Calculations on TaH3Cl2 + SiH4 → TaH4Cl + SiH3Cl (gas-phase ligand exchange) with ωB97X-D3(BJ) yield an interatomic distance R(Ta-H) of the newly created bond in the first product of 1.76 angstrom, a MBO(Ta–H) for the new bond in the first product of 0.97, a Hirshfeld partial charge on the Ta atom of the first product of 0.59 e, a r_Si–Cl (new bond in product 2) of 2.05 angstrom, a Mayer bond order of the second product's new silicon–chlorine bond of 1.13 and a Hirshfeld atomic charge of Si in the second reaction product of 0.34 e. Calculations on TaH3Br2 + AlH3 → TaH4Br + AlH2Br (gas-phase ligand exchange) with ωB97X-D3(BJ) yield an interatomic distance R(Ta-H) of the newly created bond in the first product of 1.76 angstrom, a MBO(Ta–H) for the new bond in the first product of 0.97, a Hirshfeld partial charge on the Ta atom of the first product of 0.56 e, a r_Al–Br (new bond in product 2) of 2.25 angstrom, a Mayer bond order of the second product's new aluminum–bromine bond of 1.18 and a Hirshfeld atomic charge of Al in the second reaction product of 0.49 e.